wurtzite AlN [P63mc, hexagonal], As at the Al position, defect charge -1, spin magnetic moment 1 μ_B by r2SCAN meta-GGA → distance from As to N (the 2 nearest N) 1.96 Å, stretching force constant between As and N (the 2 nearest N) 8.1 eV/Å², distance from As to N (the 3rd nearest N) 2.49 Å, stretching force constant between As and N (the 3rd nearest N) 2.7 eV/Å², distance from As to N (the 4th nearest N) 2.54 Å, stretching force constant between As and N (the 4th nearest N) 0.9 eV/Å²